Calculated properties

Task: estimate the r²SCAN-D4//ωB97X-D3(BJ) result for the gas-phase dissociative electron attachment e⁻ + CoCl2(NHMe2) → CoCl(NHMe2)⁻ (as loosely held pieces) + Cl (remark: not checked against measurements).
Answer: thermochemical reaction threshold ΔE(0 K) 3.75 eV

Task: estimate the r²SCAN+rVV10 result for the reaction O-H* + Hf(NEtMe)4 → O-Hf(NEtMe)3* + HNEtMe (Hf(NEtMe)4 = tetrakis(ethylmethylamido)hafnium) at a full inhibitor layer of (dimethylamino)trimethylsilane (bound by SiMe3(NMe2) + H* → SiC3H9* + C2H7N; 2.5 per nm²), less one molecule per cell, on amorphous HfO2 with 6.7×10¹⁴ OH/cm² (supercell area of 1.19 nm²) (remark: not checked against measurements; crowded by its periodic images; one patch of a glass that a learned potential made; the top may be a constrained point on the way into the layer).
Answer: reaction barrier from the adsorbed state 0.53 eV

Task: estimate the r²SCAN result for C on O's site in HfZrO4 (Pc) (polar orthorhombic phase, Hf and Zr in alternate (001) planes, charge +2, at a 4-fold site of O, C1 symmetry, local vibrational mode: the 2nd highest of 2, an asymmetric O-C-Zr stretch) (remark: its lab check passed, but had no case like this).
Answer: harmonic isotope shift ν(¹³C) − ν(¹²C) for substitution of the defect C atom -24.9 cm⁻¹ and ¹⁶O → ¹⁸O isotope shift of the harmonic frequency for an O atom 1.50 Å from the defect C atom -7.4 cm⁻¹

Task: estimate the RPBE on rescaled rev-vdW-DF2 geometries result for substitutional Ta on one Si site 4.4 Å below the Si-terminated (112) surface of tetragonal MoSi2 (remark: the same calculation in rev-vdW-DF2 missed its lab check on pure metals).
Answer: Ta_Si defect formation energy with chemical potentials from solid Ta and solid Si 1.56 eV

Task: estimate the transition-state theory on r²SCAN+rVV10 result for aniline adsorbed on Ru(0001) surface with a full monolayer of hydrogen adsorbed at fcc sites (supercell area of 1.01 nm²) (remark: not checked against measurements).
Answer: Arrhenius E_des for intact molecular desorption at 250 °C 0.71 eV, lg(A/s⁻¹) for desorption of the undissociated molecule, T = 250 °C 16.7, log10[k_des,mol (s⁻¹)] at 150 °C 8.2, log10[k_des,mol (s⁻¹)] at 250 °C 9.8, log10[k_des,mol (s⁻¹)] at 350 °C 10.9 and log10[k_des,mol (s⁻¹)] at 450 °C 11.7

Q: What does HSE06-D3(BJ)//r²SCAN+rVV10 with a ωB97M-V cluster correction give for the etch step (*O)3SiF + HCOOH(g) → (*O)2SiF(OCHO) + *OH (HCOOH breaking the Si-O back bond) on α-cristobalite SiO2(101) surface with 4.9 single silanols/nm² (in-plane cell area of 1.63 nm²) (remark: r2SCAN+rVV10 missed its lab check on barriers)?
A: The activation energy Ea with respect to the adsorbed reactant state is 1.40 eV, the ΔE‡ measured from the separated reactants is 0.72 eV and the activation energy of the reverse reaction is 0.10 eV.

Q: What does ωB97M-V//r²SCAN+rVV10 give for the reaction Al* + F* + HI(g) → AlI* + HF(g) at the added Al atom (originally bonded to 5 F) on α-AlF3 (01-12) surface with one additional AlF3 unit on it (cell area 1.92 nm²) (remark: not checked against measurements)?
A: The reaction energy ΔE for taking up the ligand is 0.46 eV.

Task: estimate the scalar-relativistic r²SCAN result for the F + Ne system (two neutral atoms in free space) (lowest unrestricted SCF solution located).
Answer: expectation value of the S² operator with the atoms 0.7 Å apart 0.75, expectation value of the S² operator with the atoms 0.8 Å apart 0.75, expectation value of the S² operator with the atoms 0.9 Å apart 0.75, expectation value of the S² operator with the atoms 1 Å apart 0.75, expectation value of the S² operator with the atoms 1.1 Å apart 0.75 and expectation value of the S² operator with the atoms 1.2 Å apart 0.75

Q: What does harmonic transition-state theory on r²SCAN+rVV10//rev-vdW-DF2 give for MoO2Br2* + BH2* → MoO2Br* + BH2Br* on Mo(110) (remark: the same calculation in rev-vdW-DF2 missed its lab check on barriers)?
A: The log₁₀(k1/s⁻¹), forward step, per site with θ = 1 for each adsorbed reactant, T = 200 °C is 0.9, the log₁₀(k1/s⁻¹), forward step, per site with θ = 1 for each adsorbed reactant, T = 300 °C is 3.0, the log₁₀(k1/s⁻¹), forward step, per site with θ = 1 for each adsorbed reactant, T = 400 °C is 4.5 and the log10 of the reverse reaction rate per site in s⁻¹ at unit coverages and 300 °C is 11.6.

Q: What does r²SCAN+rVV10 give for Sn(NMe2)4 adsorbed on fluorinated wurtzite ZnO(10-10), with 11.9 F per nm² (coverage 0.75 per nm², intact) (remark: the surface is metastable, as it has a lower form; a bond of the surface opens)?
A: The Bader charge on the adsorbate (net, positive for electron loss) is 0.35 e and the ΔE_vac on adsorption is -1.82 eV.

Task: estimate the PBEsol on r²SCAN+rVV10 geometries result for Sc in place of Al paired with O in place of N at the 180° domain wall on (10-10) in wurtzite AlN (the zigzag inversion boundary IDB*, charge +1, defect at (0.333, 0.667, 0) and (0.333, 0.667, 0.5) of the non-polar parent's cell, one defect per 93 Å² of wall, wall moving held flat) (remark: not checked against measurements; uncorrected for its images' field, which can attract the wall).
Answer: energy barrier for the DW to step through the point defect, easy direction of motion 2.747 eV, harder-direction activation barrier for a domain-wall step across the defect 3.218 eV, highest overall energy barrier for domain-wall motion past the defect in the easier direction 3.113 eV and ΔE_barrier for the DW to pass the defect, overall, harder direction 3.285 eV

Q: What does ωB97X-D3(BJ) give for gaseous TaCl2(OH)⁺ (doublet, cation of: dichloro(hydroxo)tantalum)?
A: The zero-point energy EZP is 0.422 eV, the lowest harmonic frequency is 42 cm⁻¹ and the highest harmonic vibrational frequency is 3855 cm⁻¹.

Q: What does transition-state theory on optB88-vdW//r²SCAN+rVV10 give for the reaction HfCl4 → HfCl3* + Cl* at a full inhibitor layer of benzotriazole (bound by benzotriazole → C6H4N3* + ½ H2; 4.7 per nm²) on bare Cu(111) (1.48 nm² cell, gas at 10 Pa) (remark: not checked against measurements; from a constrained structure, not a true saddle; the product can fall back, so it assumes a further step that takes 1 s; with estimated vibrations)?
A: The log10 of the net turnover frequency in s⁻¹ at 150 °C, neglecting competing reactions is -39.1, the log10 of the net turnover frequency in s⁻¹ at 250 °C, neglecting competing reactions is -33.9 and the log10 of the net turnover frequency in s⁻¹ at 350 °C, neglecting competing reactions is -30.4.

Task: estimate the r²SCAN+SOC result for YAg2In (Fm-3m) (r2SCAN lattice parameters and atomic positions).
Answer: ρ₀ × λ, isotropic constant electron mean free path 16.7 ×10⁻¹⁶ Ω m²

Q: What does PBEsol give for the band of the bend of OH bonded to two Al (mixed with the bend of OH bonded to two Al and Mo; the 2nd highest in wavenumber of 4 such; 5 modes per cell) at the reacting site after the step O-H* + O-MoF5* → (O)2MoF4* + HF (earlier: MoF6 binds at O-H and loses F as HF) on surface-hydroxylated α-Al2O3(0001) with bridge-bonded OH at an areal density of 15.3 nm⁻² (simulation cell of 1.4 nm²) (remark: not checked against measurements; the product may have lower forms; rough, from few k-points)?
A: The total in-plane IR intensity per cell (both components added) is 810 km/mol.

Task: estimate the ωB97M-V/SMD//B3LYP-D4 result for the aqueous cleavage of the Si-O bond of Si(CH3)2(OH)-OSi(OH)3 (a cluster model of a low-k organosilicate) by H3PO4 (3 further explicit waters, etchant at 1 mol/L, direct path with no adduct) (remark: this method missed its lab check; a structure keeps a stray imaginary mode).
Answer: Eel(reactant complex) − Eel(separated reactants) -67.4 kJ mol⁻¹